methylated amorphous SiO2 with 2.8 Si-CH3/nm² and 1.4 OH/nm² (model of SiOCH), reaction Si(NCO)4 → SiC4N4O4(CH3)* (in which the surface's Si-C bond parts, with what it took from the surface in brackets), simulation cell cross-section 1.45 nm² by r2SCAN+rVV10 (remark: one patch of a glass that a learned potential made; the slab may have a lower form) → partial charge of the reacting Si atom at the transition state from Bader analysis 3.25 e, partial charge of the reacting N atom at the transition state from Bader analysis -1.83 e